Computed values

Ga-site Pd in β-Ga$_{2}$O$_{3}$ [No. 12] (charge -1, spin 1, on the Ga site with 6 O at a mean 2.00 Å, about Cs symmetry, nucleus: Ga with 4 O at 1.84 Å, 3.29 Å from the atom with the most spin) was studied in r²SCAN on HSE06 geometries (remark: the isotropic part lacks core polarization; in a test radical the isotropic part was over 25% off the all-electron value), where its isotropic hf interaction constant a of ⁶⁹Ga equals -4.49 MHz and its Ga-69 dipolar hyperfine constant A$_{dip}$ (A∥ = A$_{iso}$ + 2A_dip) equals -0.33 MHz.

Within DFT-r2SCAN, interstitial H near the a-La$_{2}$O$_{3}$/a-SiO$_{2}$ interface (amorphous SiO$_{2}$ layer, 2.4 Å away from interface 1, bonded to 1 oxygen when the charge is +1 and to 1 silicon when it is -1) (remark: one site in one model; a metastable level in HSE06; includes a wider rearrangement of the stack; not converged with the cell's size; the same calculation in HSE06 missed its lab check) is found to have a 0/-1 CTL referenced to the VBM of amorphous La$_{2}$O$_{3}$ of 1.01 eV.